[PBEsol+DMFT] L10 FeNi (space group P4/mmm, #123), +1.2% [001] uniaxial strain: largest lasting magnetic moment of any d shell in the paramagnetic regime = 2.075 Bohr magnetons, max. instantaneous d moment = 2.498 Bohr magnetons
[EAM (force field)] Pd₈Al (space group I4/mmm, #139): Hill shear modulus = 45.56 GPa, E_Hill = 125.6 GPa, Poisson's ratio (Hill) = 0.378, speed of sound (longitudinal, polycrystalline) = 4.627 km/s, isotropic aggregate VS = 2.048 km/s, Debye temperature derived from elastic moduli = 279.5 K
[PBEsol+DMFT] Re₄Fe₂PtPd₃ (space group P4mm, #99): largest lasting magnetic moment of any d shell in the paramagnetic regime = 1.531 Bohr magnetons, max. instantaneous d moment = 2.169 Bohr magnetons
[MACE-MPA-0 (machine-learned potential)] Mg₂HgSnSe₄ (space group Pmm2, #25): enthalpy of formation = -0.71 eV atom⁻¹
[GGA-PBEsol] FeNi2S4 (space group C2/m) (remark: without LO-TO splitting): top zone-centre optical mode = 400 1/cm
[GGA-PBEsol] Cd2GePbP4 (space group I-4): cell volume per atom = 24.2 Å^3/atom
[GGA-PBEsol] CdAuF₅ (space group P1̄, #2), (001) in-plane biaxial strain of -2.25%, no out-of-plane cell relaxation: theoretical E_gap = 2.10 eV
[DFT-LDA] indium(II) sulfide (space group F4̄3m, #216), external pressure of 1.5 GPa: electronic DOS in a window of about ±0.2 eV centered on the Fermi energy = 0.606 states/eV per atom, average Fermi velocity = 4.482 10⁵ m/s
[r²SCAN] MnCo2Pb (space group Fm-3m): crystallographic density Dx = 11.22 g/cc, average nearest-neighbor distance = 2.634 Å, lattice constant a = 6.083 Å, average nearest-neighbor distance at the 8-coordinate Pb site = 2.634 Å
[DFT-LDA] CaCdZnSi₂ (space group I4̄m2, #119): enthalpy of formation = -0.25 eV atom⁻¹
[PET-OMat-S (machine-learned potential)] rock-salt lanthanum monosulphide (space group Fm3̄m, #225): Hill shear modulus = 30.97 GPa, E_Hill = 82.02 GPa, C11 = 182.9 GPa, C12 = 25.13 GPa, C44 = 14.59 GPa, Poisson's ratio (Hill) = 0.324
[r²SCAN] MnCdAl₂ (space group I4/mmm, #139): cell volume per atom = 16.3 Å^3/atom
[HSE] Cs₃Ag₂I (space group P4/mmm, #123), +1.5% [100] uniaxial strain: cell volume per atom = 49.4 Å^3/atom
[MACE-MPA-0 (machine-learned potential)] V₃W₅ (space group Im3̄m, #229), +1.2% [111] uniaxial strain: strain energy = 1.416 meV atom⁻¹, longitudinal stress in uniaxial tension (+) or compression (−) = 2.494 GPa
[GGA-PBEsol] CuAl₄MnSe₈ (space group R3m, #160): enthalpy of formation = -0.69 eV atom⁻¹
[PET-OMat-S (machine-learned potential)] Ga₂Al₄As₃Bi₃ (space group P3m1, #156): cell volume per atom = 28.5 Å^3/atom
[r²SCAN] Yb₂PdPtSb₂ (space group P4̄m2, #115) (remark: doubtful: the average over energy may be far from the value at the Fermi level itself, and can even change the other way): electronic DOS in a window of about ±0.2 eV centered on the Fermi energy = 5.654 states/eV per atom
[MACE-MPA-0 (machine-learned potential)] RhSn2 (space group Fm-3m): Hill shear modulus = 25.74 GPa, E_Hill = 70.21 GPa, energy relative to the Fddd phase = -60.46 meV atom⁻¹, Poisson's ratio (Hill) = 0.364, speed of sound (longitudinal, polycrystalline) = 3.720 km/s, isotropic aggregate VS = 1.722 km/s
[MACE-MPA-0 (machine-learned potential)] Zr₈V (space group I4/mmm, #139) (remark: not the ground state; without LO-TO splitting): top zone-centre optical mode = 127 1/cm
[r²SCAN] Mn₄NiAl₅ (space group P4/mmm, #123), (100) in-plane biaxial strain of +2%, no out-of-plane cell relaxation: electronic DOS in a window of about ±0.2 eV centered on the Fermi energy = 0.527 states/eV per atom, spin polarization near the Fermi level = -19.43 %, maximum atom-resolved spin moment = 3.005 Bohr magnetons, strain energy = 9.011 meV atom⁻¹, mean in-plane stress (negative in compression) = 5.069 GPa
[HSE] MnTiSb₂ (space group P3̄m1, #164), two-up, one-down spin sequence: electronic DOS in a window of about ±0.4 eV centered on the Fermi energy = 0.356 states/eV per atom, spin polarization near the Fermi level = -4.98 %, maximum atom-resolved spin moment = 3.919 Bohr magnetons
[r²SCAN] Ru₇GeSi₆ (space group P4/mmm, #123) (remark: doubtful: it includes the strain energy of another functional's geometry): enthalpy of formation = -0.58 eV atom⁻¹
[r2SCAN+rVV10] KBiHf₂O₆ (space group Amm2, #38): harmonic mean of the directional hole effective masses = 1.743 mₑ
[GGA-PBEsol] SrCu (space group R3̄m, #166), (0001) in-plane biaxial strain of +1.5%, no out-of-plane cell relaxation: electronic DOS in a window of about ±0.2 eV centered on the Fermi energy = 0.570 states/eV per atom, average Fermi velocity = 4.843 10⁵ m/s, strain energy = 2.391 meV atom⁻¹, mean in-plane stress (negative in compression) = 1.145 GPa